When deposition of solid Mo from gaseous Mo(PF3)6 and H2O2 by Mo(PF3)6 + 6 H2O2 → Mo + 6 POF3 + 6 H2O, with all other species gaseous is calculated with rev-vdW-DF2 (remark: this method missed its lab check, putting depositions too far uphill), the electronic energy of reaction is -19.65 eV, the thermodynamic driving force as ΔG of reaction at 200 °C, each gas at 1 bar is -23.13 eV, the thermodynamic driving force as ΔG of reaction at 300 °C, each gas at 1 bar is -23.80 eV and the thermodynamic driving force as ΔG of reaction at 400 °C, each gas at 1 bar is -24.44 eV. When interstitial Mn (Mn_{i}) diffusion in hexagonal TaSi2 in P6_222 is calculated with RPBE on r2SCAN geometries (remark: not checked against measurements), the activation energy for migration in the [001] direction is 2.24 eV, the 3D migration barrier is 2.50 eV and the highest saddle-point energy along the Mn diffusion path relative to bulk Mn is 4.15 eV. When a Zn atom (bonded to 4 O at 1.88 to 2.12 Å) in amorphous indium gallium zinc oxide with an atomic ratio of In:Ga:Zn = 2:1:2 (pristine structure from quench run 2) is calculated with LAK on r2SCAN geometries (remark: such values missed their lab check; a learned potential made the glass), the ⁶⁷Zn C_Q is 31.6 MHz. When a free-standing (001) film of 6 cation layers cut from polar orthorhombic (Pca21) HfO2 (polar axis c, at -1.5% biaxial strain, with 1 × (OH⁻ added on the positive face and H⁺ added on the negative face) per 25 Å² cell) is calculated with one-shot HSE06 on r2SCAN+rVV10 orbitals and geometries (remark: not checked against measurements; sensitive to the arrangement of H; the k-mesh can miss a band edge), the IP of the P+ surface is 7.11 eV, the ionisation potential at the negatively polarised face is 7.45 eV, the electron affinity (EA) on the face with positive polarisation charge is 2.18 eV, the Eea (negatively polarised face) is 2.52 eV and the calculated energy gap (counting any surface states) is 4.93 eV. When bis(cyclopentadienyl)cobalt adsorbed on amorphous Al2O3 with 7.2 OH per nm² (1.11 nm² cell) is calculated with rev-vdW-DF2//r2SCAN+rVV10 (remark: not checked against measurements; one patch of a glass that a learned potential made; the slab has a lower form), the molecular E_ads, negative for exothermic adsorption is -0.78 eV. When one Rh atom on defect-free freestanding single-layer 1H-MoS2 (as adsorbed) is calculated with r2SCAN+rVV10 (remark: this method missed its lab check), the d⊥ from the sheet mid-plane is 2.72 angstrom. We ran rev-vdW-DF2//r2SCAN+rVV10 on Mo(CO)6 adsorbed on amorphous InGaZnO4 surface with an OH density of 6.9 nm⁻² (lateral cell area: 1.16 nm²) (remark: not checked against measurements; one patch of a glass that a learned potential made; the slab has a lower form) and found that its molecular E_ads, negative for exothermic adsorption is -0.62 eV. We ran r2SCAN on HSE06 geometries on interstitial O in hexagonal La2O3 in P-3m1 (charge -1, spin 1/2, about C2h symmetry, nucleus: La with 8 O at 2.35 to 2.85 Å, 2.65 Å from the atom with the most spin, mean of 4 alike) (remark: this charge is never the stable one) and found that its local spin population from Voronoi analysis is -0.005 electrons. When the second transition state in the aqueous cleavage of the Ge-Ge bond of Ge(GeH3)(OH)2-GeH3 (a cluster model of germanium) by two HF (3 further explicit waters, etchant at 1 mol/L, its parts already together, associative path; at this point: Ge-Ge breaks and 3 H transfers) is calculated with B3LYP-D4/C-PCM, the internuclear distance of the scissile Ge–Ge bond to the leaving group is 3.178 angstrom and the imaginary frequency (absolute value) is 84 cm-1. We ran a mean-field microkinetic model on r2SCAN+rVV10//rev-vdW-DF2 (worse than guessing on published processes) on thermal ALD of Rh on Rh(111) from Rh(CH2CHCH2)(CO)2, then CH3CH(CH3)OH (doses: 10 Pa for 2 s then 100 Pa for 10 s, with 5 s purges) (remark: this model missed its lab check; the model has no sink for the precursor's carbon, so any that stays limits growth; the slab's lower magnetic state isn't used; no growth of Rh, with solid C favoured; that may be false, as this functional puts deposition too far uphill; not yet steady) and found that its net growth per cycle of rhodium at a deposition temperature of 100 °C is 0.0061 atoms/nm². We ran CCSD(T)//ωB97X-D3(BJ) on the gas-phase dissociative ionization e⁻ + Ti(NMe2)(OH) → Ti(NMe2) + OH⁺ + 2 e⁻ (remark: not checked against measurements; a ground state's spin is unsure) and found that its thermochemical reaction threshold ΔE(0 K) is 18.37 eV. When a parallel-aligned MoSe2 bilayer undergoing in-plane interlayer translation from AbA BcB to AbA CaC registry (with -4% biaxial strain applied, stacking notation starts at the bottom, capitals mark anions) is calculated with DFT-LDA (remark: not checked against measurements), the monolayer 2D elastic constant C11 is 169.9 N/m and the monolayer 2D elastic constant C12 is 32.4 N/m.